Q: What does r2SCAN meta-GGA give for MoRu₆Sc₅ [Immm, #71]?
A: The reflectance (λ = 450 nm) is 52 %, the reflectance (λ = 550 nm) is 54 %, the reflectance (λ = 633 nm) is 54 % and the reflectance (λ = 650 nm) is 55 %.

Q: What does r2SCAN meta-GGA give for O₁₂Ta₂Y₅ [C2/m, #12]?
A: The reflectance (λ = 450 nm) is 12 %, the reflectance (λ = 550 nm) is 11 %, the reflectance (λ = 633 nm) is 10 % and the reflectance (λ = 650 nm) is 9 %.

Q: What does r2SCAN meta-GGA give for thorium digermanide (ThGe₂) [Cmcm, #63]?
A: The reflectance (λ = 450 nm) is 51 %, the reflectance (λ = 550 nm) is 52 %, the reflectance (λ = 633 nm) is 52 % and the reflectance (λ = 650 nm) is 52 %.

Q: What does r2SCAN meta-GGA give for gadolinium dihydride (GdH₂) [Fm3̄m, #225]?
A: The reflectance (λ = 450 nm) is 23 %, the reflectance (λ = 550 nm) is 21 %, the reflectance (λ = 633 nm) is 17 % and the reflectance (λ = 650 nm) is 19 %.

Q: What does r2SCAN meta-GGA give for La₂Pd₃Sb₄Zn [P4̄m2, #115]?
A: The reflectance (λ = 450 nm) is 51 %, the reflectance (λ = 550 nm) is 50 %, the reflectance (λ = 633 nm) is 50 % and the reflectance (λ = 650 nm) is 50 %.

Q: What does r2SCAN meta-GGA give for Pd₇Ru [Fm3̄m, #225]?
A: The reflectance (λ = 450 nm) is 68 %, the reflectance (λ = 550 nm) is 71 %, the reflectance (λ = 633 nm) is 75 % and the reflectance (λ = 650 nm) is 76 %.

Task: estimate the r2SCAN meta-GGA result for In₃Ir₂Mg₃Ni [P6̄2m, #189].
Answer: reflectance (λ = 450 nm) 47 %, reflectance (λ = 550 nm) 57 %, reflectance (λ = 633 nm) 62 % and reflectance (λ = 650 nm) 63 %

Task: estimate the r2SCAN meta-GGA result for Ba2PdGa3Al4 [P-4m2].
Answer: reflectance (λ = 450 nm) 57 %, reflectance (λ = 550 nm) 58 %, reflectance (λ = 633 nm) 57 % and reflectance (λ = 650 nm) 57 %

Q: What does r2SCAN meta-GGA give for AlCo₂Zr [Fm3̄m, #225]?
A: The reflectance (λ = 450 nm) is 49 %, the reflectance (λ = 550 nm) is 45 %, the reflectance (λ = 633 nm) is 45 % and the reflectance (λ = 650 nm) is 46 %.

Task: estimate the r2SCAN meta-GGA result for Cu₄Sr₃Zn₇ [C2/m, #12].
Answer: reflectance (λ = 450 nm) 59 %, reflectance (λ = 550 nm) 62 %, reflectance (λ = 633 nm) 67 % and reflectance (λ = 650 nm) 68 %

Task: estimate the r2SCAN+rVV10 result for AsTe₅ [Cmmm, #65].
Answer: reflectance (λ = 450 nm) 84 %, reflectance (λ = 550 nm) 83 %, reflectance (λ = 633 nm) 84 % and reflectance (λ = 650 nm) 85 %

Q: What does r2SCAN meta-GGA give for cubic NbO₃Sr?
A: The reflectance (λ = 450 nm) is 6 %, the reflectance (λ = 550 nm) is 23 %, the reflectance (λ = 633 nm) is 83 % and the reflectance (λ = 650 nm) is 85 %.

Q: What does r2SCAN meta-GGA give for AgMg₃ [P6₃cm, #185]?
A: The reflectance (λ = 450 nm) is 81 %, the reflectance (λ = 550 nm) is 80 %, the reflectance (λ = 633 nm) is 77 % and the reflectance (λ = 650 nm) is 76 %.

Task: estimate the r2SCAN meta-GGA result for ordered Hf₀.₅Ti₀.₅Zn [P4/mmm, #123].
Answer: reflectance (λ = 450 nm) 49 %, reflectance (λ = 550 nm) 54 %, reflectance (λ = 633 nm) 58 % and reflectance (λ = 650 nm) 58 %

Task: estimate the r2SCAN meta-GGA result for BaPd₃Sn₂ [P6mm, #183].
Answer: reflectance (λ = 450 nm) 46 %, reflectance (λ = 550 nm) 46 %, reflectance (λ = 633 nm) 51 % and reflectance (λ = 650 nm) 51 %

Q: What does r2SCAN meta-GGA give for Au₆Mg₅Pt [Immm, #71]?
A: The reflectance (λ = 450 nm) is 71 %, the reflectance (λ = 550 nm) is 72 %, the reflectance (λ = 633 nm) is 73 % and the reflectance (λ = 650 nm) is 74 %.

Task: estimate the r2SCAN meta-GGA result for Ga₂MnTi₂ [P4/mbm, #127].
Answer: reflectance (λ = 450 nm) 45 %, reflectance (λ = 550 nm) 51 %, reflectance (λ = 633 nm) 53 % and reflectance (λ = 650 nm) 52 %

Task: estimate the r2SCAN meta-GGA result for Ba2Pd3In4Sn [P-4m2].
Answer: reflectance (λ = 450 nm) 46 %, reflectance (λ = 550 nm) 60 %, reflectance (λ = 633 nm) 68 % and reflectance (λ = 650 nm) 68 %

Q: What does r2SCAN meta-GGA give for CaIn₂Y [P4/mmm, #123]?
A: The reflectance (λ = 450 nm) is 64 %, the reflectance (λ = 550 nm) is 62 %, the reflectance (λ = 633 nm) is 59 % and the reflectance (λ = 650 nm) is 59 %.

Task: estimate the r2SCAN meta-GGA result for AsRh₂Si [Pmn2₁, #31].
Answer: reflectance (λ = 450 nm) 46 %, reflectance (λ = 550 nm) 49 %, reflectance (λ = 633 nm) 48 % and reflectance (λ = 650 nm) 47 %

Q: What does r2SCAN meta-GGA give for TiRhGa [P63/mmc]?
A: The reflectance (λ = 450 nm) is 54 %, the reflectance (λ = 550 nm) is 57 %, the reflectance (λ = 633 nm) is 57 % and the reflectance (λ = 650 nm) is 57 %.

Q: What does r2SCAN meta-GGA give for CoSe₂Te [C2/m, #12]?
A: The reflectance (λ = 450 nm) is 48 %, the reflectance (λ = 550 nm) is 54 %, the reflectance (λ = 633 nm) is 50 % and the reflectance (λ = 650 nm) is 49 %.

Q: What does r2SCAN meta-GGA give for Ag₃S₂ [Fdd2, #43]?
A: The reflectance (λ = 450 nm) is 21 %, the reflectance (λ = 550 nm) is 23 %, the reflectance (λ = 633 nm) is 34 % and the reflectance (λ = 650 nm) is 34 %.

Task: estimate the r2SCAN meta-GGA result for RhSc₂Zr [Imm2, #44].
Answer: reflectance (λ = 450 nm) 47 %, reflectance (λ = 550 nm) 53 %, reflectance (λ = 633 nm) 54 % and reflectance (λ = 650 nm) 55 %

Q: What does r2SCAN meta-GGA give for N₃RuSr [P2/m, #10]?
A: The reflectance (λ = 450 nm) is 46 %, the reflectance (λ = 550 nm) is 43 %, the reflectance (λ = 633 nm) is 41 % and the reflectance (λ = 650 nm) is 41 %.

Q: What does r2SCAN meta-GGA give for Ca2Co3Ir2B4 [Fmmm]?
A: The reflectance (λ = 450 nm) is 45 %, the reflectance (λ = 550 nm) is 51 %, the reflectance (λ = 633 nm) is 54 % and the reflectance (λ = 650 nm) is 54 %.

Task: estimate the r2SCAN meta-GGA result for Ca₂NiRuSi₂ [P4̄m2, #115].
Answer: reflectance (λ = 450 nm) 37 %, reflectance (λ = 550 nm) 52 %, reflectance (λ = 633 nm) 53 % and reflectance (λ = 650 nm) 54 %

Task: estimate the r2SCAN meta-GGA result for Ag₂AuPd₃ [P2₁/m, #11].
Answer: reflectance (λ = 450 nm) 52 %, reflectance (λ = 550 nm) 57 %, reflectance (λ = 633 nm) 61 % and reflectance (λ = 650 nm) 61 %

Q: What does r2SCAN meta-GGA give for AgAu₄Ge₃La₂ [P4̄m2, #115]?
A: The reflectance (λ = 450 nm) is 50 %, the reflectance (λ = 550 nm) is 55 %, the reflectance (λ = 633 nm) is 56 % and the reflectance (λ = 650 nm) is 56 %.

Task: estimate the r2SCAN meta-GGA result for CaZn4Al2 [I4/mmm].
Answer: reflectance (λ = 450 nm) 75 %, reflectance (λ = 550 nm) 74 %, reflectance (λ = 633 nm) 73 % and reflectance (λ = 650 nm) 73 %

Q: What does r2SCAN meta-GGA give for BPd₄Pt₂Y₂ [I4/mmm, #139]?
A: The reflectance (λ = 450 nm) is 54 %, the reflectance (λ = 550 nm) is 53 %, the reflectance (λ = 633 nm) is 52 % and the reflectance (λ = 650 nm) is 52 %.

Task: estimate the r2SCAN meta-GGA result for Nb₂Ta₈Zr [C2/m, #12].
Answer: reflectance (λ = 450 nm) 44 %, reflectance (λ = 550 nm) 40 %, reflectance (λ = 633 nm) 56 % and reflectance (λ = 650 nm) 61 %